First-principles data

| Compound | Symmetry | Functional | Result |
|---|---|---|---|
| rhombohedral CrCl3 | R-3 | PBE+U+D3 | strongest IR peak position 312 cm⁻¹; band strength A of the most intense infrared absorption 506 km/mol per formula unit; total IR intensity per unit volume 6.72 km/mol per Å³; fraction of the total IR intensity in the strongest line 84 %; maximum zone-center phonon frequency without the nonanalytic correction 367 cm⁻¹ |
| K$_2$B$_{11}$C | P4mm, No. 99 | DFT-r2SCAN | crystal density 2.40 g/cm3; ΔE vs. competing phases -1 meV per atom; E$_{coh}$ 5.67 eV per atom; DOS(E$_F$) 0.13 per eV per atom |
| KSiON | Pca2$_1$, No. 29 | DFT-HSE06 | theoretical minimum direct band gap 5.63 eV |
| Cs$_2$GeI$_4$ | Fmm2, No. 42 | DFT-HSE06 | theoretical bandgap 1.46 eV |
| Ca$_4$Cu$_5$O$_{10}$ | C2/m, No. 12 | DFT-r2SCAN | theoretical bandgap 0.00 eV |
| TlBaLaCuO5 | P4/nmm | DFT-r2SCAN | magnetic moment 0.00 Bohr magnetons per atom |
| NbReO$_6$ | P2$_1$/m, No. 11 | r2SCAN+rVV10 | magnetic moment 0.00 Bohr magnetons per atom |
| KCr$_3$S$_5$ | P2$_1$/m, No. 11 | DFT-PBE | largest atom-resolved magnetic moment 2.55 Bohr magnetons; net magnetization 0.00 T; min(E$_{non}$-FM) − E$_{FM}$ -46 meV per magnetic atom |
| Li4Ag2F11 | Amm2 | DFT-r2SCAN | E$_{FM}$ − E$_{min}$ (minimum over collinear and non-collinear orders) 32 meV per magnetic atom |
| FeRuSi | P3m1, No. 156 | r2SCAN+rVV10 | magnetic moment 0.00 Bohr magnetons per atom |
| GdMg$_5$Rh$_4$ | P4/m, No. 83 | DFT-r2SCAN | crystal density 6.79 g/cm3; ΔE vs. competing phases 19 meV per atom; E$_{coh}$ 3.93 eV per atom; DOS(E$_F$) 0.33 per eV per atom |
| Fr3AlCl6 | #12 | r2SCAN+rVV10 | V/N 33.5 Å^3/atom |